First-principles data

Formula & System & Method & Remark & Electron-impact ionization rate coefficient (Maxwellian electrons, kT = 2 eV) [m³/s] & Electron-impact ionization rate coefficient (Maxwellian electrons, kT = 3 eV) [m³/s] & Electron-impact ionization rate coefficient (Maxwellian electrons, kT = 5 eV) [m³/s] & Electron-impact ionization rate coefficient (Maxwellian electrons, kT = 10 eV) [m³/s] \\
\hline
gaseous SiH3(dmp) & name: (3-dimethylaminopropyl)silane & binary-encounter-Bethe (BEB) theory on Hartree-Fock orbitals with an ωB97M-V threshold & not checked against measurements & 4.8e-16 & 3.7e-15 & 2.4e-14 & 1.3e-13 \\
gaseous Ni(CO)3(CNMe) & name: tricarbonyl(methyl isocyanide)nickel & binary-encounter-Bethe (BEB) theory on Hartree-Fock orbitals with an ωB97M-V threshold & not checked against measurements; its ionization threshold is unsure; Hartree-Fock's electronic state may differ from DFT's & 3.3e-16 & 2.2e-15 & 1.4e-14 & 8.5e-14 \\
gaseous PtI4 & name: platinum tetraiodide & binary-encounter-Bethe (BEB) theory on Hartree-Fock orbitals with an ωB97M-V threshold & not checked against measurements; its ionization threshold is unsure; Hartree-Fock's electronic state may differ from DFT's & 1.3e-15 & 9.1e-15 & 5e-14 & 2.2e-13 \\
gaseous B(NH2)2 & name: diamidoboron & binary-encounter-Bethe (BEB) theory on Hartree-Fock orbitals with an ωB97M-V threshold & not checked against measurements & 4.2e-16 & 2.4e-15 & 1.2e-14 & 5.3e-14 \\